Calculated properties

r2SCAN run on Zr-Mn-Ga-Sn compound ZrMn6GaSn5 (P-6m2, #187) finished: net moment = 0.0 μB per atom
HSE06 run on CuAu-ordered GaSb0.5As0.5 (P-4m2, #115) finished: net moment = 0.0 μB per atom